DFT results

Compound, Symmetry, System, Functional, Remark, Result, observed
SnBiS, C2/m, at 3 GPa, r2SCAN+rVV10, -, lattice constant a 15.05 Å; b 3.460 Å; unit cell dimension c 7.146 Å; density 7.152 g cm⁻³; average nearest-neighbor distance 2.591 Å; minimum distance from Sn to its nearest neighbors 2.423 Å, -
Pb5C3Ge2, P3m1, -, WC, doubtful: it includes the strain energy of another functional's geometry, ΔE_f 1.12 eV per atom, -
Sc3IrO6, R-3, -, r²SCAN, doubtful, electron effective mass m* 2.52 mₑ, -
Rb2Sb2TeSe3, P1, -, PET-OMat-S+D3(BJ) (machine-learned potential), -, mean atomic volume 37.0 Å3/atom, -
Pb2ScO3F, P4/nmm, -, r²SCAN, -, ΔE_f -2.41 eV per atom, -
Ta2Mn3Al, Cmmm, -, MS-B86bl, doubtful: it includes the strain energy of another functional's geometry, ΔE_f -0.22 eV per atom, -
Ca3LaRh4Sn8, Cm, -, PET-MAD-S 1.6 (machine-learned potential), -, mean atomic volume 22.5 Å3/atom, -
NaAu3ZrTe4, P-42m, -, mTASK, -, directional harmonic mean hole mass ⟨1/m_h*⟩⁻¹ 0.532 mₑ, -
BaAl4, I4/mmm, "(001) biaxial strain, ε = +1.5%", GGA-PBEsol, -, lowest zone-centre optic mode frequency (negative when imaginary) 68.69 cm⁻¹, -
Rb2TeCl4I2, I4/m, -, HSE, -, calculated min. direct gap 2.952 eV; directional harmonic mean hole mass ⟨1/m_h*⟩⁻¹ 1.750 mₑ, -
Hf2Ni6B, Fm-3m, -, vdW-DF2, -, ΔE_f -0.41 eV per atom, -
WSnO4, Pnna, +1.2% shear strain between [010] and [001], HSE, doubtful: the differences between the cells may be largely numerical noise or rounding, calculated band gap 2.17 eV, "unstrained WSnO4 (α, orthorhombic, Pnna): band gap 1.7 eV"